According to r²SCAN+rVV10, AuS (C2/m) has a shear modulus of 12.9 GPa, a Young's modulus of 34.4 GPa, a Poisson ratio of 0.33, a density of 8.82 g/cm³, a hydrostatic bulk modulus of 28.1 GPa and a universal anisotropy index of 4.8.
At the r2SCAN level, Sr3Mg4Ga4 (Immm) shows a shear modulus of 25.4 GPa, a Young's modulus of 62.6 GPa, a Poisson ratio of 0.23, a density of 3.74 g/cm³, a hydrostatic bulk modulus of 39.0 GPa and a universal anisotropy index of 0.47.
According to r²SCAN+rVV10, In3PS3 (Pmn21) has a shear modulus of 14.8 GPa, a Young's modulus of 38.6 GPa, a Poisson ratio of 0.30, a density of 4.27 g/cm³, a hydrostatic bulk modulus of 32.1 GPa and a universal anisotropy index of 3.3. As measured, In3PS3 (cubic) has a density of 4.99 g/cm³.
According to r2SCAN, Ta3Nb2Mo2 (R-3m) has a shear modulus of 55.6 GPa, a Young's modulus of 153 GPa, a Poisson ratio of 0.38, a density of 12.7 g/cm³, a hydrostatic bulk modulus of 210 GPa and a universal anisotropy index of 1.0.
At the r2SCAN level, YNi6Ga6 (Immm) shows a shear modulus of 73.7 GPa, a Young's modulus of 190 GPa, a Poisson ratio of 0.29, a density of 8.19 g/cm³, a hydrostatic bulk modulus of 149 GPa and a universal anisotropy index of 0.21.
According to r2SCAN, HfCo6P4 (P-6m2) has a shear modulus of 107 GPa, a Young's modulus of 277 GPa, a Poisson ratio of 0.30, a density of 8.73 g/cm³, a hydrostatic bulk modulus of 227 GPa and a universal anisotropy index of 0.11.
According to r2SCAN, Ta4AlP (P4/mcc) has a shear modulus of 99.2 GPa, a Young's modulus of 257 GPa, a Poisson ratio of 0.30, a density of 13.3 g/cm³, a hydrostatic bulk modulus of 209 GPa and a universal anisotropy index of 0.10.
At the r2SCAN level, Na3AgCl4 (I4/mmm) shows a shear modulus of 15.3 GPa, a Young's modulus of 39.5 GPa, a Poisson ratio of 0.29, a density of 3.03 g/cm³, a hydrostatic bulk modulus of 32.0 GPa and a universal anisotropy index of 0.41.
According to r2SCAN, TiTaP (Pnma) has a shear modulus of 107 GPa, a Young's modulus of 272 GPa, a Poisson ratio of 0.27, a density of 9.35 g/cm³, a hydrostatic bulk modulus of 194 GPa and a universal anisotropy index of 0.26.
At the r2SCAN level, ZrTi2B6 (P6/mmm) shows a shear modulus of 250 GPa, a Young's modulus of 564 GPa, a Poisson ratio of 0.13, a density of 5.07 g/cm³, a hydrostatic bulk modulus of 250 GPa and a universal anisotropy index of 0.14.
According to r2SCAN, Ru2AuGa3 (P4/mmm) has a shear modulus of 55.8 GPa, a Young's modulus of 152 GPa, a Poisson ratio of 0.36, a density of 11.7 g/cm³, a hydrostatic bulk modulus of 179 GPa and a universal anisotropy index of 0.56.
At the r2SCAN level, Nb2NiIr (P4/mmm) shows a shear modulus of 82.7 GPa, a Young's modulus of 222 GPa, a Poisson ratio of 0.34, a density of 12.1 g/cm³, a hydrostatic bulk modulus of 237 GPa and a universal anisotropy index of 2.0.
According to r2SCAN, half-Heusler LuNiSb (F-43m) has a shear modulus of 68.7 GPa, a Young's modulus of 169 GPa, a Poisson ratio of 0.23, a density of 9.79 g/cm³, a hydrostatic bulk modulus of 106 GPa and a universal anisotropy index of 0.08.
At the r2SCAN level, Sc2VGaC (P4/mmm) shows a shear modulus of 91.0 GPa, a Young's modulus of 217 GPa, a Poisson ratio of 0.19, a density of 4.58 g/cm³, a hydrostatic bulk modulus of 118 GPa and a universal anisotropy index of 0.36.
At the r2SCAN level, pyrite-type RhO2 shows a shear modulus of 149 GPa, a Young's modulus of 382 GPa, a Poisson ratio of 0.28, a density of 7.89 g/cm³, a hydrostatic bulk modulus of 286 GPa and a universal anisotropy index of 0.03. As measured, RhO2 (tetragonal, P42/mnm) has a density of 7.2 g/cm³ (298 K).
At the r2SCAN level, La2Cu6P5 (I4/mmm) shows a shear modulus of 42.6 GPa, a Young's modulus of 113 GPa, a Poisson ratio of 0.32, a density of 6.39 g/cm³, a hydrostatic bulk modulus of 104 GPa and a universal anisotropy index of 0.74.
According to r2SCAN, La6Ni6P17 (I-43m) has a shear modulus of 64.3 GPa, a Young's modulus of 161 GPa, a Poisson ratio of 0.25, a density of 5.37 g/cm³, a hydrostatic bulk modulus of 106 GPa and a universal anisotropy index of 0.11.
At the r2SCAN level, SrPuO4 (C2/m) shows a shear modulus of 42.3 GPa, a Young's modulus of 115 GPa, a Poisson ratio of 0.36, a density of 8.04 g/cm³, a hydrostatic bulk modulus of 133 GPa and a universal anisotropy index of 4.7. As measured, SrPuO4 (rhombohedral, R-3m) has a density of 7.72 g/cm³.
According to r2SCAN, Fe5Al (C2/m) has a shear modulus of 87.7 GPa, a Young's modulus of 223 GPa, a Poisson ratio of 0.27, a density of 7.10 g/cm³, a hydrostatic bulk modulus of 160 GPa and a universal anisotropy index of 1.5.
At the r²SCAN+U level, Mn3O4F2 (P21/c) shows a shear modulus of 66.0 GPa, a Young's modulus of 173 GPa, a Poisson ratio of 0.31, a density of 4.68 g/cm³, a hydrostatic bulk modulus of 147 GPa and a universal anisotropy index of 1.7.
At the r2SCAN level, ZrMoSi (Pnma) shows a shear modulus of 107 GPa, a Young's modulus of 270 GPa, a Poisson ratio of 0.26, a density of 7.07 g/cm³, a hydrostatic bulk modulus of 187 GPa and a universal anisotropy index of 0.47.
According to r2SCAN, Y2GeAs (Cmcm) has a shear modulus of 51.8 GPa, a Young's modulus of 128 GPa, a Poisson ratio of 0.24, a density of 5.65 g/cm³, a hydrostatic bulk modulus of 80.8 GPa and a universal anisotropy index of 0.80.
According to r2SCAN, CoPd5Se (P4/mmm) has a shear modulus of 49.9 GPa, a Young's modulus of 135 GPa, a Poisson ratio of 0.35, a density of 10.2 g/cm³, a hydrostatic bulk modulus of 152 GPa and a universal anisotropy index of 0.39.
According to r2SCAN, β-Nb2C (P-31m) has a shear modulus of 126 GPa, a Young's modulus of 323 GPa, a Poisson ratio of 0.28, a density of 7.80 g/cm³, a hydrostatic bulk modulus of 250 GPa and a universal anisotropy index of 0.10. Experimentally, Nb2C (Mo2C type, hexagonal, P63/mmc) has a density of 7.85 g/cm³ (calculated from the lattice).